DFT (r2SCAN) run on Ag diffusion along the Σ11 (113)[1-10] symmetric tilt grain boundary in fcc Ir (remark: this method missed its lab check) finished: energy of substitutional Ag relative to the lowest-energy Ag configuration there = 0.00 eV, energy of the Ag–vacancy pair on the Ir lattice sites above the Ag ground-state configuration there = 1.02 eV
transition-state theory on RPBE//r²SCAN+rVV10 run on clean (110) surface of GaAs, reaction H2S(g) → SH* + H* (dissociative adsorption; SH goes to the Ga atom and H to the As atom) at two bonded surface atoms (bare Ga and bare As), 1.35 nm² simulation cell (remark: r2SCAN+rVV10 missed its lab check on barriers) finished: log10 r (r in s⁻¹ per free site), from the gas phase at 1 Torr and 400 °C = -3.1, log10 r (r in s⁻¹ per free site), from the gas phase at 1 Torr and 550 °C = -2.1, log10 r (r in s⁻¹ per free site), from the gas phase at 1 Torr and 700 °C = -1.3, log10 k_ads→TS (k in s⁻¹) at 400 °C = 6.3
RPBE ΔSCF on r²SCAN+rVV10 geometries run on adsorbate-free Co(0001), Cl atom (bonded to Ti, and to 2 Co of the surface; one of 2 alike) of intact adsorbed TiCl4, coverage 1.19 × 10¹⁴ cm⁻² (remark: its lab check passed, but had no case like this) finished: Cl 2p3/2 core-level binding energy (CLBE, Fermi-level reference, aligned to one measured peak) = 198.94 eV
RPBE//r²SCAN+rVV10 run on hexagonal wurtzite ZnO(0001) hydroxylated to 5.6 bridging OH per nm², etch step *Zn + *OH + HF(g) + H2O(g) → *Zn-F + H2O(g) + H2O(g) (HF turning OH into H2O, with H2O as the proton's relay), lateral cell size: 1.08 nm² (remark: not checked against measurements; a higher saddle may lie on the way; other bonds change too; the polar slab has an unscreened field; the saddle covers only a later part of the step) finished: energy barrier measured from the path's initial state = 0.30 eV, TS energy relative to isolated reactants = -1.45 eV
r²SCAN+rVV10 run on SnCl4 on clean monoclinic ZrO2(-111), intact molecule, surface coverage 0.75 nm^-2 (remark: not checked against measurements) finished: adsorption energy, negative when adsorption is favourable = -2.76 eV
r²SCAN molecular dynamics run on amorphous SiO2 with 2.1 OSiMe3 and 2.1 OH per nm², one impact of a neutral 25 eV Ar atom, incident along the normal, on a line that passes 1.65 Å from H 1.5 Å above the top and 0.92 Å from O 1.2 Å below the top, slab at 0 K, depths below the host's highest atom, negative above it (remark: the total energy wasn't well conserved; one trajectory, not a mean; a learned potential made the glass) finished: kinetic energy carried by the projectile 37.4 fs into the trajectory = 17.49 eV, kinetic energy carried by the projectile 40 fs into the trajectory = 14.88 eV, kinetic energy carried by the projectile 77 fs into the trajectory = 5.50 eV, kinetic energy carried by the projectile 136.3 fs into the trajectory = 2.45 eV, kinetic energy carried by the projectile 225 fs into the trajectory = 1.14 eV, kinetic energy carried by the projectile 330.9 fs into the trajectory = 0.79 eV
DFT (LDA) run on GaN with dual cation substitution by Zn (16.7%) and Hf (16.7%) in the layered-hexagonal (h-BN-type) phase, layers held planar, epitaxially strained to the (0001) plane of the wurtzite phase at 0% biaxial strain, single Ga32Zn8Hf8N48 SQS (remark: not checked against measurements) finished: energy relative to the wurtzite film = 370.9 meV per formula unit
r²SCAN+rVV10//rev-vdW-DF2 run on WOF4 adsorbed on the silicon-terminated (112) face of tetragonal WSi2 already covered with 14.5 fluorine atoms per square nanometer, periodic surface cell of 1.24 square nanometres (remark: the same calculation in rev-vdW-DF2 missed its lab check on clean surfaces; the surface itself rearranges; the layer has a lower arrangement that the search missed; may include a further rebuilding of the surface) finished: surface binding energy of the adsorbate, E_b (negative if bound) = -0.74 eV
ωB97M-V/C-PCM//B3LYP-D4 run on OH⁻(aq) cleavage of the Si-B linkage in SiF3-BH3⁻, a cluster representing boron-doped silicon, 3 extra explicit H2O, [etchant] = 1 M, associative pathway (remark: this method missed its lab check; the change with temperature is unreliable; continuum solvation is poor at so high a charge) finished: log10 of the per-bond transition state theory rate in s⁻¹ at 80 °C in 1 M etchant = -6.8
LAK + Landauer transport run on Ru substituting for Si at the (131) twin boundary in C54 TiSi2, 1.37 solute atoms per nm², with a the shortest axis and c the longest (remark: the same calculation in r2SCAN missed its lab check on pure metals' clean boundaries; may not be converged) finished: segregation-induced change in GB specific resistance = 0.11 fΩ m², specific resistance = 2.01 fΩ m², R̄ = 55.9 %, Landauer conductance per unit area = 0.2773 ×10¹⁵ S/m²
PBEsol on HSE06 geometries run on ferroelectric orthorhombic hafnium oxide, Si_{Hf}-Zr_{Hf} complex, charge -1, spin 1/2, about C1 symmetry, nucleus: Hf with 7 O at 2.11 to 2.25 Å, 3.28 Å from the atom with the most spin (remark: the electron may be partly the host's own; the isotropic part lacks core polarization) finished: isotropic component of the ¹⁷⁷Hf hyperfine tensor = 11.3 MHz, ¹⁷⁷Hf anisotropic hyperfine parameter b (A∥ = a + 2b) = 0.85 MHz
DFT (r2SCAN) run on amorphous ternary oxide containing indium and zinc in a mole ratio of 1 to 1, O atom (bonded to 3 In and 1 Zn; 2.99 Å from the defect) at an O vacancy with one H 4.1 Å away (charge -1; as H on metal; the missing O was bonded to 2 In and 2 Zn; the metals nearest to the vacant site are Zn at 1.6 Å, In at 1.8 Å, In at 2.5 Å, In at 3.1 Å and Zn at 3.3 Å) (remark: not checked against measurements; a learned potential made the glass; metals trap two of the electrons, and in HSE06 such forms are almost never as stable as charge +1; without the cell's charged background, about 0.2 eV higher per unit of positive charge; with the core hole its sign may differ) finished: initial-state O 1s core-level binding energy shift relative to the O average in the defect-free film = 0.33 eV, O 1s binding energy shift in the initial-state approximation, relative to the same atom without the defect = -0.07 eV
DFT (r2SCAN) run on hafnium-doped rutile GeO2 (P42/mnm), 6.25% Ge-site substitution, 2.2×10²¹ cm⁻³, periodically doped with neutral impurities, r2SCAN cell parameters from before doping, excluding SOC (remark: not checked against measurements) finished: electron–dopant scattering potential (rms matrix element × cell volume) for states 0.90 Å⁻¹ apart and 1.89 eV from the band edge = 19 eV Å³
r²SCAN with HSE06 band edges + a hydrogenic model with r²SCAN's band mass run on inverse spinel zinc orthostannate in P4122, P_{i} center, at the chemical-potential limit giving the lowest formation energy, Δμ(P) = -1.92 eV (elemental reference) (remark: a lower state may be missing; not checked against measurements) finished: formation energy at the VBM for charge state 0 = 6.02 eV
HSE06 on r²SCAN+rVV10 geometries run on layered hexagonal (held flat) AlN with Ca on 12.5% of the cation sites and compensating vacancies on 4.17% of the N sites, stress-free, one quasi-random Al42Ca6N46 cell (remark: not checked against measurements) finished: E − E_wz = 184.1 meV per formula unit
RPBE on r²SCAN geometries run on TiN (titanium nitride) in Fm-3m, vacancy-mediated Os diffusion, substitutional on the N site, paired with a N vacancy, chemical potentials limited by the elemental phases or spontaneous vacancy formation, competing compounds neglected (remark: the same calculation in r2SCAN missed its lab check; diffusion in real samples may be far faster) finished: Ti-rich activation energy for diffusion via equilibrium vacancies = 2.02 eV, N-rich activation energy for diffusion via equilibrium vacancies = 3.79 eV
RPBE//rev-vdW-DF2 run on Ni(CO)4* ⟶ Ni(CO)3* + CO* on Al/Ni-terminated NiAl(110) with a C2H5 areal density of 4.3 per nm², periodic surface cell of 0.94 square nanometres (remark: the layer rearranges into a higher form than its reference, and a lower one may exist; the reactant is unbound in this method, so this means little) finished: forward barrier E_a,fwd, referenced to the adsorbed reactant = 0.17 eV
HSE06//r²SCAN+rVV10 run on 4H-SiC(0001), with one H on each top Si atom, after replacing 1.0 H per nm² by I, 0.98 nm² cell (remark: on the hexagonally stacked one of this polytype's two terraces; r2SCAN+rVV10 missed its lab check on level shifts) finished: vacuum level shift relative to the unmodified surface, referenced to the electrostatic potential deep in the slab = 0.15 eV
PBE0-D3(BJ)//ωB97X-D3(BJ) run on encounter complex for gas-phase conversion of NbHF4 and BH3 into NbH2F3 and BH2F by ligand exchange, singlet spin state (remark: not checked against measurements) finished: 298 K enthalpy referenced to the isolated reactants = -126.0 kJ/mol
r²SCAN+rVV10//rev-vdW-DF2 run on MoO2/Si-terminated Mo3Si(110) with an O precoverage of 8.9 nm⁻², periodic surface cell of 1.35 square nanometres (remark: the same calculation in rev-vdW-DF2 missed its lab check on clean surfaces; the surface itself rearranges; the layer rearranges into a lower form than its reference; the layer has a lower arrangement that the search missed) finished: surface binding energy of the adsorbate, E_b (negative if bound) = -6.20 eV, weakening of adsorption relative to the clean surface (positive if weaker) = -0.26 eV
DFT (r2SCAN) run on threefold-coordinated Si site (two Si neighbors, one O neighbor) with H added to its dangling bond near the HfSiO4/Si(001) boundary, depth 0.7 Å in the Si, upper (001) face against HfSiO4, interface 1 (remark: one site in one model; a lower structure may be missing; the same calculation in HSE06 missed its lab check) finished: energy gain on capture of a free H atom (positive if bound) without change of the charge state 0 = 3.57 eV, H detachment energy to a free atom (electron chemical potential at the Si valence band top, positive if bound) = 3.52 eV, binding energy relative to an isolated H atom with the Fermi level at Si midgap (positive = bound) = 3.57 eV, E_bind (isolated H atom reference, E_F = E_CBM(Si), > 0 if bound) = 3.57 eV
optB88-vdW//rev-vdW-DF2 run on adsorbed Co(CH2CHCH2)(CO)3 splitting into adsorbed Co(CH2CHCH2)(CO)2 and adsorbed CO on the Si-terminated (111) facet of CoSi2, precovered with 2.7 N(CH3)2 nm⁻², periodic surface cell of 1.49 square nanometres (remark: the same calculation in rev-vdW-DF2 missed its lab check on clean surfaces' barriers; the path may rise further; only an estimate, as no saddle converged) finished: forward barrier E_a,fwd, referenced to the adsorbed reactant = 0.38 eV
rev-vdW-DF2 with HSE06 band edges run on 2H-molybdenum diselenide, Ag_{Mo} center, using elemental reference phases for the atomic chemical potentials (remark: not checked against measurements) finished: energy of defect formation with the Fermi level at the gap centre = 5.27 eV, favoured charge state with the Fermi energy at the middle of the band gap = 0.00 e
ωB97M-V//ωB97X-D3(BJ) run on gas-phase dissociative ionization e⁻ + BMe3(SMe2) → BMe2(SMe2) + CH3⁺ + 2 e⁻ (remark: not checked against measurements) finished: reaction threshold energy from thermochemistry at 0 K = 13.57 eV